Computed values

When LaZnSbO(100) surface (P4/nmm) (8.4 Å slab) is calculated with HSEsol, the ionisation energy is 3.37 eV. We ran r²SCAN on a (110) surface slab of indium phosphide (InP) (thickness ≈ 8 Å) and found that its ionisation energy is 5.46 eV. When a neutral missing sulfur atom (3-fold site) in a sheet of ordered Sb2S1.5Te1.5 (20-atom simulation cell) is calculated with PBE+D3(BJ), the ionisation energy is 4.85 eV. We ran HSE06@PBE on beta-yttrium pyrosilicate(110) surface (5.4 Å slab) and found that its ionisation energy is 7.43 eV. When a nanosheet of Bi2Te2S is calculated with GGA-PBEsol, the ionisation energy is 5.52 eV. We ran WC on the (010) surface of Sb4Se3Te3 (C2/m) (6.2 Å film) (remark: doubtful: the cell's symmetry or starting geometry may have kept it from a lower structure) and found that its ionisation energy is 4.62 eV. We ran GGA-PBE on the (001) surface plane of aluminum tantalate (AlTaO4) (C2/m) (18.6 Å slab) and found that its ionisation energy is 6.84 eV. We ran PBE+D3(BJ) on the (10-10) surface of LiCl (P63mc) (10.2 Å film) and found that its ionisation energy is 7.66 eV. When ordered Ga0.5Al0.5P(11-20) surface (P3m1) (5.8 Å slab) is calculated with GGA-PBEsol, the ionisation energy is 5.73 eV. When a sheet of SnO (Pnma) (3 layers) is calculated with DFT-LDA, the ionisation energy is 5.24 eV. In the lab, SnO (P4/nmm) shows an ionisation energy of 4.65 eV (film, p-type, measured in air, photoelectron spectroscopy in air). We ran GGA-PBE on rock-salt scandium nitride(001) surface (Fm-3m) (8.9 Å slab) and found that its ionisation energy is 3.53 eV. When the (010) surface of InGaAlAs3 (Imm2) (8.3 Å film) is calculated with PBE0@PBE, the ionisation energy is 5.75 eV. When B2NP(11-20) surface (P3m1) (7.2 Å slab) is calculated with HSE, the ionisation energy is 5.34 eV. We ran HSE on a (11-20) surface slab of KCaCO3F (around 8 angstroms thick, outermost oxygen swapped out for sulfur) and found that its ionisation energy is 6.28 eV. When the (100) surface plane of lithium tetraselenophosphate (Li3PSe4) (I-42m) (6.0 Å slab) is calculated with HSE, the ionisation energy is 5.83 eV. We ran LAK on the (11-20) surface of MgHg2S3 (P3m1) (8.2 Å film) and found that its ionisation energy is 6.20 eV. We ran GGA-PBEsol on SnSi4C2Ge3(010) surface (Cm) (7.3 Å slab) and found that its ionisation energy is 4.75 eV. When Y2ScInN4(100) surface (I-4m2) (12.0 Å slab) is calculated with GGA-PBE, the ionisation energy is 3.67 eV. When BaSeS(010) surface (Cc) (7.4 Å slab) is calculated with GGA-PBE, the ionisation energy is 3.78 eV. We ran HSE06@PBE on the (10-10) surface plane of zinc telluride (ZnTe) (P6422) (9.9 Å slab) and found that its ionisation energy is 5.19 eV. Measurements on ZnTe (F-43m) find an ionisation energy of 5.79 eV. When the (10-10) surface of wurtzite AlN (P63mc) (10.8 Å film) is calculated with RPBE, the ionisation energy is 5.51 eV. Experimentally, AlN (P63mc) has an ionisation energy of 9.5 eV (air-exposed epitaxial film, unchanged after sputter and anneal, synchrotron ARUPS). We ran GGA-PBE on Ga3AsSb2(010) surface (Imm2) (6.4 Å slab) and found that its ionisation energy is 4.82 eV. We ran r²SCAN on InCu3O2(0001) surface (R-3m) (6.5 Å slab) and found that its ionisation energy is 4.81 eV. We ran DFT-LDA on hexagonal diamond tin(0001) surface (7.6 Å film with H-terminated surfaces) and found that its ionisation energy is 4.68 eV.